Task: estimate the WC result for a freestanding sheet of Hf2Sn2TeS3Se4 (remark: doubtful: it includes the strain energy of another functional's geometry).
Answer: energy of mixing from HfSnS2Se2 and HfSnTe2Se2 as such sheets -1.752 meV/atom